Within DFT-HSE06, RuRh7 (Fm-3m) is found to have a density of states within about 0.4 eV of the Fermi energy of 0.939 states/eV per atom.
The point defect Sb_{Ag} (q = 0) in tetragonal Pd6AgSb (P4/mmm, tetragonal) (32-atom cell) was studied in DFT-r2SCAN, where its density of states within about 0.4 eV of the Fermi energy equals 0.641 states/eV per atom.
A neutral Sn-on-Fe antisite in FeCoSn4 (I422) (24-atom cell) was studied in DFT-r2SCAN (remark: doubtful), where its net spin magnetization integrated over the cell equals 10.94 μB.
Within DFT-HSE06, the point defect V_{Ge} (q = 0) in a sheet of Ge6SnSe8 (30-atom cell) is found to have an EA of 4.6 eV.
Within DFT-r2SCAN, Ta2NiRh3 (C2) is found to have an average volume per atom of 15 Å³ per atom.
Within DFT-HSE06, the point defect Si_{P} in tetragonal Cu3PS4 (I-42m, tetragonal) (1 in 4) is found to have a theoretical widest DOS gap near the Fermi level E_F of 2.053 eV and a theoretical ε(lowest unoccupied) − ε(highest occupied) of 0.000 eV.
Within SCAN+rVV10, the (11-20) surface of KClF2 (R-3m) (10.8 Å film) is found to have an E_vac − E_VBM of 6.6 eV.
The (100) facet of monoclinic Ti3Zr2C2N3 (C2/m, monoclinic) (17.9 Å film) was studied in MACE-MPA-0 (machine-learned potential), where its γ_surf equals 3.4 J m⁻².
Within HSE12, the (100) surface of LaIrRhSnP (P4/nmm) (6.2 Å film) is found to have a theoretical energy gap of 0.0 eV.
Within DFT-PBEsol, the point defect Ca_{Ba} (12-fold site) in tI32-BaGe3 (1 in 8) is found to have a density of states within about 0.4 eV of the Fermi energy of 0.408 states/eV per atom.
Within DFT-PBEsol, Bi4SiGeO10 (Cm) is found to have an average volume per atom of 14 Å³ per atom.
Within DFT (LDA), the (010) facet of orthorhombic Ti2Mo3Si3 (Ibam, orthorhombic) (9.7 Å film) is found to have a workfunction of 4.9 eV.
The point defect Ge_{Bi} in tetragonal K2Ca2SbBi (P4mm, tetragonal) (1 in 4) was studied in DD-r2SCANH (remark: doubtful), where its theoretical widest DOS gap near the Fermi level E_F equals 1.104 eV.
Within SevenNet-0+D3(BJ) (machine-learned potential), the point defect Pb_{Sn} (site 1 of 2) in trigonal HfZrSn2Se8 (P3m1, trigonal) (1 in 6) is found to have a substitutional energy of 0.9 eV.
Within DFT-PBEsol, the point defect O_{S} in a sheet of BiSF (14.3% O) (remark: doubtful) is found to have an EA of 5.1 eV.
Within EV93, the point defect O_{P} in a sheet of P (1 in 48) (remark: doubtful) is found to have a workfunction of 4.5 eV.